DFT results

r2SCAN+rVV10 predicts that Ge4Se3S (P-1) has an in-plane me* of 1.0 mₑ, an electron density-of-states effective mass of 0.70 mₑ, a CB effective density of states at 300 K of 1.5e+19 cm⁻³, an energy separation between the two lowest conduction bands of 0.26 eV, a hole eff. mass of 1.0 mₑ and an in-plane effective mass of holes of 1.5 mₑ.